Compound  Case  Method  Remark  Result
Ga1 N1  vacancy–Mn defect pair (Va$_\text{Ga}$–Mn$_\text{Ga}$), charge -2, spin 3/2, about Cs symmetry, nucleus: Ga with 4 N at 1.92 to 1.96 Å, 3.17 Å from the atom with the most spin, mean of 2 alike  DD-PBE0 on HSE06 geometries  may be spin-contaminated; the isotropic part lacks core polarization  A$_{iso}$(⁶⁹Ga) 47.9 MHz; dipolar hyperfine coupling T(⁶⁹Ga) (A∥ = A$_{iso}$ + 2T) 2.41 MHz
bare Pt(111) surface  C atom (in C11H10Co2O5; bonded to 2 C and 2 Co) of the adsorbed product of the step CCTBA → CO* + C11H10Co2O5* (CCTBA dissociates at its Co-C bond), adsorbate coverage of 0.94 per nm²  RPBE ΔSCF on r2SCAN+rVV10 geometries  its lab check passed, but had no case like this; the program warned about the relaxation's electronic state; the product may have lower forms  C 1s binding energy (referenced to the Fermi level, calibrated to one measured line) 283.37 eV